First-principles data

Formula; Symmetry; Case; Method; Remark; ΔE_sub [eV]
Sc2Si3; Fdd2; Ta_Sc, on 1 of 12 sublattice sites; r2SCAN meta-GGA; -; 1.16
Al4In4P5Sb3; Pm; Ge_P (site 4 of 5), on 1 of 10 sublattice sites; DFT (PBEsol); doubtful; 1.01
magnesium orthosilicate; P-3m1; B_Si, on 1 of 6 sublattice sites; r²SCAN+rVV10; -; 4.20
Ti8C5; R-3m; Si substituting for C (site 3 of 3), 1 in 10; r2SCAN meta-GGA; -; 3.97
Hf4CoBi2; C2/c; Ru substituting for Co, 1 in 4; r²SCAN+rVV10; doubtful: it includes the strain energy of another functional's geometry; -0.48
Au4Cu3Zn; C2/m; Pd_Cu (next to 8 Au and 4 Zn), on 1 of 12 sublattice sites; HSE06 hybrid DFT; -; -0.55
Mg2C3; Pnnm; Ni substituting for C (2-fold site), 1 in 24; revTPSS; doubtful: it includes the strain energy of another functional's geometry; 3.75
S7SeTa3W; Cm; Cl_S (site 2 of 7), on 1 of 21 sublattice sites; PET-MAD-S 1.6 (machine-learned potential); doubtful: it includes the strain energy of another functional's geometry; -0.65
Hg7Se2Te5; P1; Sb substituting for Hg (site 5 of 7), 1 in 14; r²SCAN+D3(BJ)-ATM; -; 1.39
silver gallium telluride; I-42d; Re_Ga, on 1 of 8 sublattice sites; DFT-LDA; doubtful: it includes the strain energy of another functional's geometry; 3.43
zinc-blende HgSe; F-43m; Ti substituting for Hg, 1 in 16; mBEEF; doubtful: it includes the strain energy of another functional's geometry; -1.35
Ge2SiC; Pm; P substituting for Si (next to 3 C), 1 in 6; MACE-MPA-0 (machine-learned potential); doubtful: it relaxed to a cell whose proportions differ from the given one's by over 8%; 0.85